First-principles data

We ran r2SCAN meta-GGA on hafnium cobalt antimonide (Hf₁₀CoSb₅) (I422) and found that its average volume per atom is 21 Å^3/atom.
When KTl3Cr2V2Cl10F2 (P1) is calculated with r2SCAN meta-GGA, the average volume per atom is 24 Å^3/atom.
We ran r2SCAN+rVV10 on radium carbonate (RaCO₃) (Pmmn) and found that its average volume per atom is 14 Å^3/atom.
We ran r2SCAN+rVV10 on cadmium beryllium selenide (CdBe₂Se₃) (Fdd2) and found that its average volume per atom is 20 Å^3/atom.
We ran r2SCAN meta-GGA on NH4AgZn2F6 (Pmn21) and found that its average volume per atom is 9 Å^3/atom.
When Sr₂MgIn₃ intermetallic (Fmmm) is calculated with r2SCAN+rVV10, the average volume per atom is 30 Å^3/atom.
When Lu15Ga5Sn4 (Cmcm) is calculated with r2SCAN meta-GGA, the average volume per atom is 25 Å^3/atom.
We ran r2SCAN meta-GGA on scandium zirconium lead carbide (Sc₂Zr₄Pb₂C₅) (P-3m1) and found that its average volume per atom is 16 Å^3/atom.
We ran r2SCAN meta-GGA on sodium platinum germanide (Na₃Pt₄Ge₄) (I-43m) and found that its average volume per atom is 20 Å^3/atom.
We ran r2SCAN+rVV10 on nickel selenide (Ni₂Se₃) (P-31c) and found that its average volume per atom is 17 Å^3/atom.
When HfMoB2C (P-6m2) is calculated with r2SCAN meta-GGA, the average volume per atom is 10 Å^3/atom.
We ran MS2 on Pt3CuBe4 (Im-3m) and found that its average volume per atom is 11 Å^3/atom.
When ScAu2Al (Cmcm) is calculated with r2SCAN meta-GGA, the average volume per atom is 18 Å^3/atom.
When Sc₃HfCu₈ intermetallic (P4/mmm) is calculated with r2SCAN meta-GGA, the average volume per atom is 15 Å^3/atom.
When barium copper silicide (BaCuSi) (P6₃/mmc) is calculated with r2SCAN+rVV10, the average volume per atom is 25 Å^3/atom.
When CsLiNi₁₂Sb₂O₁₈ (Cm) is calculated with r2SCAN+U, the average volume per atom is 12 Å^3/atom.